Simulation summary

3R-copper scandium oxide was studied in r2SCAN+U+rVV10, where its bulk modulus equals 151 GPa.
Fe3NS2 (space group C2) was studied in DFT (r2SCAN), where its bulk modulus equals 85 GPa.
AgNiFe9F30 (space group P-1) was studied in r2SCAN+U, where its bulk modulus equals 30 GPa.
MgCu2-type YNi2 was studied in DFT (r2SCAN), where its bulk modulus equals 129 GPa.
Mg2SiB48C2 (space group C222) was studied in DFT (r2SCAN), where its bulk modulus equals 216 GPa.
Within DFT (r2SCAN), Ti4Cr2AlC5 (space group P63/mmc) is found to have a bulk modulus of 201 GPa.
Within DFT (r2SCAN), Hf2Mn4Al3C3 (space group Cmcm) is found to have a bulk modulus of 131 GPa.
Experimentally, V2O5 (Pmmn) has a bulk modulus of 50 GPa. V2O5 (divanadium pentoxide) (space group C2/c) was studied in r2SCAN+rVV10, where its bulk modulus equals 34 GPa.
Sr2IrO5 (space group Pna2_1) was studied in DFT (r2SCAN), where its bulk modulus equals 96 GPa.
LuCu2O4 (space group I4_1/a) was studied in r2SCAN+U, where its bulk modulus equals 182 GPa.
La20Mn8AgC12Sb7 (space group Fm-3m) was studied in DFT (r2SCAN), where its bulk modulus equals 66 GPa.
Mo3C2H (space group P-6m2) was studied in DFT (r2SCAN), where its bulk modulus equals 330 GPa.
VCoAs (space group Pnma) was studied in DFT (r2SCAN), where its bulk modulus equals 171 GPa.
melilite-type Y2Be2SiO7 was studied in DFT (r2SCAN), where its bulk modulus equals 172 GPa.
Within r2SCAN+rVV10, GaSnSb (space group P63mc) is found to have a bulk modulus of 50 GPa.
Sc4Fe3CuSn4 (space group Pm) was studied in DFT (r2SCAN), where its bulk modulus equals 83 GPa.